| Crystal | Symmetry | Theory | Result |
|---|---|---|---|
| tetragonal KAlTe<sub>2</sub> | I-4m2 | DFT-r2SCAN | mass density 4.01 g cm⁻³; cohesive energy 3.15 eV atom⁻¹ |
| triclinic AgHg<sub>2</sub>AuO<sub>4</sub> | P-1 | vdW-DF3-opt2 | mass density 10.45 g cm⁻³; ΔE vs. competing phases 24 meV atom⁻¹ |